Computed values

We ran r²SCAN on interstitial Be in Zr6In2N [Fm-3m, #225] and found that its excess volume of the cell with one added Be atom over the pristine cell is 16.7 Å^3 and its net cell magnetic moment change ΔM for one added Be atom is -7.74 μ_B.